First-principles data

elemental rhodium [No. 225], in biaxial tension in (100), equal strains in the plane, free along its normal / r2SCAN (remark: run without spin, though a magnetic state lies lower at the highest stress; past the first instability in r2SCAN) / frequency of the softest non-translational phonon mode in a small supercell under 8% biaxial strain (negative values denote imaginary modes) -1.71 THz
Ge [Fd-3m], under a constant hydrostatic pressure of 4 GPa, in tension along [100], other stresses relaxed, stress and strain counted from the hydrostatic state / r2SCAN / minimum phonon frequency over q-points commensurate with a small supercell at a tensile strain of 22.5% (excluding acoustic modes at Γ, imaginary given as negative) 1.64 THz
copper [No. 225], under a constant hydrostatic pressure of 8 GPa, in shear on (111) along [11-2], other stresses relaxed, stress and strain counted from the hydrostatic state / r2SCAN / frequency of the softest non-translational phonon mode in a small supercell under 10.5% shear strain (negative values denote imaginary modes) 2.46 THz
NiAl [Pm-3m], under a constant hydrostatic pressure of 8 GPa, in tension along [100], other stresses relaxed, stress and strain counted from the hydrostatic state / r2SCAN / minimum phonon frequency over q-points commensurate with a small supercell at a tensile strain of 35% (excluding acoustic modes at Γ, imaginary given as negative) 2.72 THz / minimum phonon frequency over q-points commensurate with a small supercell at a tensile strain of 37.5% (excluding acoustic modes at Γ, imaginary given as negative) 2.28 THz